aluminum substituted for titanium at the (101) twin boundary in C54-structured TiSi2 (one impurity atom per 0.80 nm², a being the shortest cell edge and c the longest) was studied in RPBE (remark: not checked against measurements), where its energy change on moving the solute from a substitutional site in bulk TiSi2 to the most stable segregation site equals -0.22 eV.
Within RPBE//rev-vdW-DF2, the N2 adsorbate on the Si/Ti-terminated Ti5Si3(0001) facet (remark: the same calculation in rev-vdW-DF2 missed its lab check; the program warned about an electronic state) is found to have an energy of adsorption (negative = exothermic) of -1.49 eV and an E_form using NH3 gas and H2 gas as references of 0.12 eV.
An O atom (bonded to 3 In and 1 Ga; 3.96 Å from the defect) at an O vacancy (charge +2; the missing O was bonded to 3 In and 1 Zn; nearest metals In at 2.3 Å, In at 2.3 Å, Zn at 2.5 Å, In at 2.5 Å and Ga at 3.4 Å) in amorphous 3:2:1 indium-gallium-zinc oxide was studied in r2SCAN meta-GGA (remark: such values missed their lab check; a learned potential made the glass; includes a lasting rearrangement of the glass), where its ¹⁷O NMR quadrupolar coupling parameter C_Q equals -2.83 MHz and its EFG asymmetry parameter η equals 0.52.
The reaction O-ZnMe* + H2O → O-Zn(OH)* + CH4 (co-reactant's ligand exchange; following O-H* + ZnMe2 → O-ZnMe* + CH4; the grafted Zn is bonded to one O and one OH of the surface) on hydroxylated wurtzite ZnO(0001) (5.6 bridging OH nm⁻²) (surface cell area 1.08 nm²) was studied in HSE06-D3(BJ)//r2SCAN+rVV10 (remark: r2SCAN+rVV10 missed its lab check on barriers; a lower path may exist; the barrier may be largely the molecule's release from another site; the polar slab has an unscreened field), where its activation energy with respect to the adsorbed reactant equals 1.39 eV, its apparent activation energy (TS relative to the separated reactants) equals 0.24 eV and its reverse reaction barrier relative to the adsorbed product state equals 1.15 eV.
Within r2SCAN meta-GGA, Zn on Ga's site in Ga7AlAs8 [F-43m] (an ordered alloy, on the 24g site with 4 As neighbours at a mean 2.46 Å) is found to have a Q_Bader(Zn), q = -1 of 0.58 e.
An O atom (neighbours Ga at 1.93 Å (which has 4 O), Ga at 1.95 Å (5 O), Ga at 1.95 Å (3 O), Zn at 2.37 Å (6 O); 2.67 Å from the defect) at an O vacancy (charge 0; the missing O was bonded to 3 Ga; nearest metals Ga at 1.5 Å, Ga at 1.6 Å, Ga at 2.8 Å, Ga at 3.1 Å and Ga at 3.7 Å) in amorphous Ga-Zn-O with Ga:Zn = 5:1 was studied in r2SCAN meta-GGA (remark: such values missed their lab check; a learned potential made the glass), where its ¹⁷O NMR quadrupolar coupling parameter C_Q equals 2.44 MHz and its EFG asymmetry parameter η equals 0.48.
Within ωB97M-V//ωB97X-D3(BJ), gaseous PdH(hfac) (name: (hexafluoroacetylacetonato)hydridopalladium) is found to have a change in cation energy upon geometry optimization from the neutral structure (cation rearranges) of -2.35 eV and an anion relaxation energy (E_relaxed − E_neutral geometry) of -0.48 eV.
A Ga atom (bonded to 4 O at 1.84 to 1.90 Å) in amorphous In-Ga-Zn oxide (In:Ga:Zn = 2:1:2) (defect-free, quenched sample 5) was studied in r2SCAN meta-GGA (remark: such values missed their lab check; a learned potential made the glass), where its ⁷¹Ga QCC (C_Q) equals 23.3 MHz and its EFG asymmetry parameter η equals 0.40.
a stack of α-In2Se3 (fourfold side up), α-In2Se3 (fourfold side down) and α-In2Se3 (fourfold side down) (bottom to top) in AcBbA BaAcB AbBcA stacking (stacking notation starts at the bottom, capitals mark anions) was studied in rev-vdW-DF2 (remark: not checked against measurements; rough, as the gap is nearly or fully closed; sensitive to the choice of valence shells), where its binding energy per interface between layers equals 16.28 meV/Å².
Within rev-vdW-DF2, Ti(NH2)Cp2 adsorbed on N/Ti-terminated TiN(100) (remark: this method missed its lab check) is found to have an E_f (vs. Ti(s), CH4(g), NH3(g), H2(g)) of 7.99 eV.
a single W adatom on Mo(110) with 0.25 ML Zn substituted into the top layer was studied in r2SCAN+rVV10 (remark: not checked against measurements; the added element's arrangement is assumed), where its lowest-barrier direction's hop activation energy equals 1.637 eV and its E_a (exchange mechanism, adatom with surface atom) equals 1.200 eV.
Within RPBE//rev-vdW-DF2, the Al(C2H5)3Cl* + Cu* → Al(C2H5)2Cl* + Cu(C2H5)* step on Al/Cu-terminated η2-phase CuAl(001) in the b < c < a axis setting (remark: this method puts whole depositions too far uphill) is found to have a ΔE_r (each adsorbed species calculated separately) of -0.70 eV.
Within r2SCAN+rVV10 with HSE06 band edges + a hydrogenic model with r2SCAN's band mass, Sr substituting for Sb in BiSbTe3 [P2/m] (ordered alloy, at the chemical-potential limit that minimizes the defect formation energy, μ_Sr = -4.04 eV and μ_Sb = -0.33 eV referenced to the elements) (remark: an unsure finite-size correction; not checked against measurements) is found to have an E_f(q = 0, E_F = E_VBM) of 0.73 eV.
Vanadium substituting for La in hexagonal La2O3 (total magnetization (μB): 1 for q = +1, 2 for q = 0) was studied in HSE06 hybrid DFT, where its ΔQ in the one-dimensional configuration coordinate diagram (+1/0) equals 2.56 amu^½ Å and its maximum ionic displacement between the +1 and 0 charge states equals 0.15 angstrom.
The complex formed by the H interstitial and C substituting for N in h-BN [P63/mmc] (at the measured lattice, charge -1, spin 1/2, about C3v symmetry, nucleus: B with 3 N at 1.48 Å and 1 H at 1.55 Å, 1.55 Å from the atom with the most spin) was studied in r2SCAN on HSE06 geometries (remark: this charge is never the stable one), where its ¹¹B quadrupolar coupling constant C_Q equals 1.32 MHz and its Voronoi spin population of the atom equals 0.188 electrons.
Within PW6B95-D3(BJ)//ωB97X-D3(BJ), the gas-phase ligand-exchange reaction WH2Br3 + AlH3 → WH3Br2 + AlH2Br (remark: not checked against measurements; strong spin-orbit coupling is left out) is found to have a ΔH_r(T = 298 K) of -40.8 kJ mol⁻¹.
W substituting for Sc at the coincidence interface of Al3Sc(111) with N-terminated TiN(111) (one solute atom per 0.87 nm², with TiN strained -3.4% and -3.4% to fit a 1:4 surface-cell match at 0° rotation) was studied in r2SCAN meta-GGA (remark: not checked against measurements; an idealized interface, with no sites tried inside the TiN; the conductor would break within itself first), where its free-surface segregation energy (substitutional, bulk Al3Sc reference, solute on the Al3Sc fracture face, negative = binding) equals -1.18 eV.
Vanadium substituting for Al in 2H-AlN (charge -1, spin 3/2, about C1 symmetry, nucleus: V with 4 N at 2.06 to 2.11 Å, part of the defect and with the most spin) was studied in PBEsol on HSE06 geometries (remark: not checked against measurements; the sign means little, as η is near 1), where its ⁵¹V quadrupolar coupling constant equals 5.37 MHz.
A C atom (bonded to 3 H and N; one of 2 alike) of intact adsorbed HNMe2 on clean (100) facet of the cubic polymorph of TaN (distorted structure) (coverage 0.65 × 10¹⁴ cm⁻²) was studied in PBEsol ΔSCF on r2SCAN+rVV10 geometries (remark: not checked against measurements; the thin slab distorts; the surface is metastable, as it has a lower form; the slab is probably too thin, so it may be 0.4 eV off), where its core-level C 1s binding-energy shift (relative to C bonded to 3 H and N in gaseous HNMe2, after adding the adsorbate-free surface's work function) equals -1.17 eV.
A surface Ir atom (bonded to 9 Ir, and to Cl of the adsorbate; level with the adsorbate-free surface's top heavy atom; one of 6 alike) beside the adsorbed product of the step WCl4* → WCl3* + Cl* (earlier: WCl5 dissociates at its bond to Cl) on bare Ir(111) surface (coverage 0.98 × 10¹⁴ cm⁻²) was studied in r2SCAN ΔSCF on r2SCAN+rVV10 geometries (remark: its lab check passed, but had no case like this; the product may have lower forms), where its Ir 4f7/2 BE (vs. E_F, one-point calibration to experiment) equals 60.46 eV, its binding energy offset of the iridium 4f7/2 photoemission peak from the substrate's own peak equals -0.35 eV, its initial-state component of the Ir 4f7/2 binding energy shift with respect to the substrate line equals -0.35 eV and its Ir 4f7/2 core-level shift from the substrate line (final-state part only) equals 0.00 eV.
An O atom (bonded to 2 In and 1 Zn; to 2 In and 2 Zn without the defect; 2.91 Å from the defect) at an O vacancy holding two H (charge +2; as one H on metal and a hydroxyl; the missing O was bonded to 4 Zn; nearest metals Zn at 1.7 Å, Zn at 2.0 Å, Zn at 2.2 Å, Zn at 2.6 Å and In at 3.1 Å) in amorphous In-Zn oxide (In:Zn = 1:5) was studied in HSE06 on r2SCAN geometries (remark: such values missed their lab check; a learned potential made the glass; includes a lasting rearrangement of the glass), where its ¹⁷O NMR quadrupolar coupling parameter C_Q equals 2.83 MHz.
The etch step H2O2(g) → H2O (near the surface, with no covalent bond to it) + O (on the site's own Si and its neighbour Si), with the surface's Si-Si parted (the first reaction of H2O2 near the Si-Si back bond of (*Si)(*SiH)SiF2; once the site has reacted with 1 HF) on Si(110):H (1 H per top Si) (1.25 nm² supercell) was studied in rev-vdW-DF2//r2SCAN+rVV10 (remark: r2SCAN+rVV10 missed its lab check on barriers; another bond may react more easily), where its reaction barrier measured from the adsorbed initial state equals 0.21 eV, its E(TS) − E(separated reactants) equals -0.10 eV and its activation energy of the reverse reaction equals 5.12 eV.
Within HSE06 on r2SCAN geometries, a Zn atom (bonded to 4 O; 2.37 Å from the defect) at interstitial H (charge -1; as a hydroxyl; nearest metals Zn at 2.4 Å, Zn at 2.7 Å, Zn at 2.7 Å, In at 2.8 Å and In at 2.9 Å) in amorphous In-Zn-O with In:Zn = 2:1 (remark: such values missed their lab check; a learned potential made the glass; it may ionize in a larger cell; metals trap two of the electrons, and in HSE06 such forms are almost never as stable as charge +1; includes a lasting rearrangement of the glass) is found to have a ⁶⁷Zn quadrupole coupling C_Q (eQV_zz/h) of -23.7 MHz.
Within r2SCAN on r2SCAN+rVV10 geometries, an N atom (in C8H25N4Zr; bonded to 2 C and Zr; one of 3 alike) of reacted Zr(NMe2)4 (turned into C8H25N4Zr (with H from the slab, on O)) on amorphous Al2O3 with a surface OH density of 7.2 nm⁻² (coverage 0.45 × 10¹⁴ cm⁻²) (remark: one small patch, and a learned potential made the glass; the surface is metastable, as it has a lower form; other products may be lower) is found to have a Bader charge on N in the ground state of -1.28 e, a Q_Bader of N (final state, incl. core-hole charge) of -1.21 e, a Bader electrons gained by the adsorbate upon core-hole creation (overestimates the charge transfer) of 0.11 and an initial-state N 1s CLS range over like atoms (max − min) of 0.18 eV.